Computed values

We ran vdW-DF2 on CdPbHg6Se8 (space group Pm) (remark: doubtful: it includes the strain energy of another functional's geometry) and found that its mixing energy relative to CdHg3Se4 and PbHg3Se4 in the Pmn21 structure is 4.157 meV per atom.